InGaZnO₄ in a low-density amorphous state at 5.24 g/cm³, O atom (neighbours Ga at 2.05 Å (which has 5 O), In at 2.16 Å (5 O), In at 2.21 Å (4 O), In at 2.23 Å (5 O); 2.44 Å from the defect) at an O vacancy (charge 0; the missing O was bonded to 2 In and 1 Ga; nearest metals In at 2.4 Å, In at 2.5 Å, Ga at 3.1 Å, Ga at 3.4 Å and In at 3.5 Å) by r2SCAN meta-GGA (remark: not checked against measurements; a learned potential made the glass; with the core hole its sign may differ) → initial-state O 1s core-level binding energy shift relative to the O average in the defect-free film 0.77 eV, O 1s binding energy shift without final-state effects, relative to the same atom in the absence of the defect 0.66 eV